## Ba2NpRuO6 (Fm-3m)
hybrid DFT (HSE06) results
computed least direct gap: 1.34 eV

## monoclinic Y<sub>6</sub>GeAs<sub>2</sub>Se<sub>3</sub> (C2/m, No. 12)
DFT (r2SCAN) results
states at the Fermi level per eV per atom of its element (Y 4d): 0.46
states at the Fermi level per eV per atom of its element (Ge 4s): 0.002
states at the Fermi level per eV per atom of its element (Ge 4p): 0.10
states at the Fermi level per eV per atom of its element (As 4s): 0.002
states at the Fermi level per eV per atom of its element (As 4p): 0.066
states at the Fermi level per eV per atom of its element (Se 4p): 0.061

## NiGa3 (Cmcm)
DFT (r2SCAN) results
colour CIELAB (L*): 85
colour CIELAB (a*): 0.00
colour CIELAB (b*): 1
colour CIELAB (C*): 1

## monoclinic Mg<sub>4</sub>Mo<sub>2</sub>O<sub>9</sub> (C2/c, No. 15)
r2SCAN+U shifted to the HSE06 gap results
computed onset above band gap: 0.08 eV
onset of direct absorption at 10 per μm: 2.09 eV
direct absorption at 589 nm: 11 per μm
efficiency of an ideal solar cell 0.5 μm thick by direct absorption: 17.6 %

## SrCaPd5Ge2 (P4/mmm)
DFT (r2SCAN) results
shear modulus: 27.2 GPa
Young's modulus: 74.3 GPa
Poisson ratio: 0.36
density: 7.92 g/cm³
hydrostatic bulk modulus: 91.2 GPa
universal anisotropy index: 0.63

## Cs3La2BiSe6 (C2/m)
hybrid DFT (HSE06) results
computed band gap: 3.09 eV

## MgWFe4 (F-43m)
DFT (r2SCAN) results
energy of formation: 0.20 eV/atom

## hexagonal SmNiIn (P-62m, No. 189)
DFT (r2SCAN) results
nearest neighbours (Ni–In): 2.68 Å
nearest neighbours (Sm–Ni): 2.97 Å

## tetragonal Hf<sub>6</sub>RuZn (I4/mmm, No. 139)
DFT (r2SCAN) results
plasma frequency: 2.94 eV
rms Fermi velocity: 3.15 ×10⁵ m/s
resistivity times mean free path: 19.2 ×10⁻¹⁶ Ω m²
lowest plasma frequency: 2.83 eV
highest plasma frequency: 2.99 eV
resistivity times mean free path along best axis: 18.1 ×10⁻¹⁶ Ω m²

## monoclinic LaRhBi<sub>2</sub> (C2/c, No. 15)
r2SCAN+rVV10 results
electrons per atom (filled shells, Bi 6s): 1.7
band centre from the Fermi level (filled shells, Bi 6s): -11.15 eV
electrons per atom (filled shells, Bi 6p): 3.2
band centre from the Fermi level (filled shells, Bi 6p): -2.98 eV

## tetragonal BaMgPt<sub>2</sub>In (I-4m2, No. 119)
DFT (r2SCAN) results
energy of formation: -0.83 eV/atom

## Hf2TaRh5 (Pbam)
DFT (r2SCAN) results
nearest neighbours (Ta–Rh): 2.60 Å
nearest neighbours (Hf–Rh): 2.70 Å

## K2TlCuBr5 (Cmc21)
r2SCAN+U+rVV10 results
mean Bader basin volume (K): 21.0 Å³
mean Bader basin volume (Tl): 26.0 Å³
mean Bader basin volume (Cu): 15.6 Å³
mean Bader basin volume (Br): 37.4 Å³

## orthorhombic AgAl<sub>2</sub> (Pmmn, No. 59)
DFT (r2SCAN) results
unscreened plasma energy of free electrons: 8.53 eV
least unscreened plasma energy over polarisations: 7.87 eV
lowest plasmon: 14.61 eV
plasmonic quality −ε1/ε2 at 633 nm: 1.3
sunlight absorbed by an opaque piece: 17 %
daylight through a 10 nm film: 15 %

## monoclinic La<sub>2</sub>RhAg (P2<sub>1</sub>/m, No. 11)
DFT (r2SCAN) results
shear modulus: 10.2 GPa
Young's modulus: 28.6 GPa
Poisson ratio: 0.41
density: 7.61 g/cm³
hydrostatic bulk modulus: 47.9 GPa
universal anisotropy index: 4.8

## Ti2Fe2Ir2GaAl (P-4m2)
DFT (r2SCAN) results
electrons per atom (filled shells, Ga 4s): 1.2
band centre from the valence band top (filled shells, Ga 4s): -8.03 eV
electrons per atom (filled shells, Ga 4p): 2.6
band centre from the valence band top (filled shells, Ga 4p): -4.16 eV
electrons per atom (filled shells, Al 3p): 2.5
band centre from the valence band top (filled shells, Al 3p): -4.04 eV

## monoclinic C<sub>20</sub>H<sub>14</sub>Te<sub>2</sub> (C2/c, No. 15)
r2SCAN+rVV10 shifted to the HSE06 gap results
refractive index at long wavelengths: 2.03
electronic permittivity: 4.13
refractive index at 589 nm: 2.14
birefringence at long wavelengths: 0.363
birefringence at 589 nm: 0.425
Abbe number: 12

## cubic La<sub>6</sub>Mg<sub>23</sub>Ru (Fm-3m, No. 225)
DFT (r2SCAN) results
electrons per atom (filled shells, La 5d): 2.7
band centre from the Fermi level (filled shells, La 5d): -1.42 eV
electrons per atom (filled shells, La 4f): 0.1
band centre from the Fermi level (filled shells, La 4f): -1.28 eV
electrons per atom (filled shells, Ru 4d): 7.4
band centre from the Fermi level (filled shells, Ru 4d): -2.22 eV

## tetragonal VCoNi<sub>2</sub> (I-4m2, No. 119)
DFT (r2SCAN) results
quadrupole coupling size (Co): 12.5 MHz
highest NQR line (Co): 2.67 MHz

## rhombohedral Ca<sub>4</sub>Pd<sub>2</sub>Pt (R-3m, No. 166)
DFT (r2SCAN) results
bulk modulus: 48 GPa

## triclinic MgTi<sub>8</sub>O<sub>16</sub> (P1, No. 1)
r2SCAN+U results
elastic constant (C11): 249 GPa
elastic constant (C12): 113 GPa
elastic constant (C13): 118 GPa
elastic constant (C22): 255 GPa
elastic constant (C23): 100 GPa
elastic constant (C33): 255 GPa

## monoclinic KMoO(P<sub>2</sub>O<sub>7</sub>) (P2<sub>1</sub>/c, No. 14)
r2SCAN+U results
hole mass (along a): 2.5 m_e

## hexagonal CaLaNi<sub>6</sub>Pd<sub>2</sub>B<sub>2</sub> (P6/mmm, No. 191)
DFT (r2SCAN) results
mean Bader basin volume (Ca): 13.0 Å³
mean Bader basin volume (La): 18.7 Å³
mean Bader basin volume (Ni): 12.8 Å³
mean Bader basin volume (Pd): 19.0 Å³
mean Bader basin volume (B): 7.7 Å³

## SrYCuTe3 (#62)
r2SCAN+rVV10 results
volume: 29.4 Å³/atom

## La2RuIr3 (P63/mmc)
DFT (r2SCAN) results
electrons per atom (filled shells, La 5d): 2.3
band centre from the Fermi level (filled shells, La 5d): -2.83 eV
electrons per atom (filled shells, La 4f): 0.3
band centre from the Fermi level (filled shells, La 4f): -1.85 eV
electrons per atom (filled shells, Ru 4d): 7.2
band centre from the Fermi level (filled shells, Ru 4d): -2.18 eV

## orthorhombic PuRuB<sub>4</sub> (Pbam, No. 55)
DFT (r2SCAN) results
largest spin moment within a sphere: 4.29 μB
best other order less best altermagnet: -87 meV per magnetic atom

## orthorhombic Sc<sub>2</sub>ZrCu<sub>4</sub>Ge<sub>4</sub> (Immm, No. 71)
DFT (r2SCAN) results
electrons per atom (filled shells, Sc 3d): 1.9
band centre from the Fermi level (filled shells, Sc 3d): -2.48 eV
electrons per atom (filled shells, Zr 4d): 3.1
band centre from the Fermi level (filled shells, Zr 4d): -2.57 eV
electrons per atom (filled shells, Cu 3d): 9.7
band centre from the Fermi level (filled shells, Cu 3d): -3.87 eV

## orthorhombic CaPtGa (Pnma, No. 62)
DFT (r2SCAN) results
states at the Fermi level per eV per atom of its element (Ca 3d): 0.37
states at the Fermi level per eV per atom of its element (Pt 5d): 0.26
states at the Fermi level per eV per atom of its element (Ga 4s): 0.057
states at the Fermi level per eV per atom of its element (Ga 4p): 0.79

## tetragonal LaIr<sub>2</sub>Al<sub>9</sub> (I4<sub>1</sub>/amd, No. 141)
DFT (r2SCAN) results
mean interband ε2 from 800 to 2500 nm: 43

## rhombohedral Au<sub>2</sub>GaBi (R-3m, No. 166)
DFT (r2SCAN) results
mean Bader basin volume (Au): 23.8 Å³
mean Bader basin volume (Ga): 14.0 Å³
mean Bader basin volume (Bi): 25.4 Å³

## ZrGaGe (Cmcm)
DFT (r2SCAN) results
electrons per atom (filled shells, Zr 4d): 3.2
band centre from the Fermi level (filled shells, Zr 4d): -2.24 eV
electrons per atom (filled shells, Ga 4s): 1.1
band centre from the Fermi level (filled shells, Ga 4s): -6.05 eV
electrons per atom (filled shells, Ga 4p): 2.1
band centre from the Fermi level (filled shells, Ga 4p): -3.05 eV

## monoclinic Sr<sub>2</sub>PaVS<sub>6</sub> (P2<sub>1</sub>/c, No. 14)
DFT (r2SCAN) results
effective density of valence states at 300 K: 1.1e+20 per cm³
distance to the next valence band of its spin: 0.00 eV
distance to the valence top of the other spin: 0.87 eV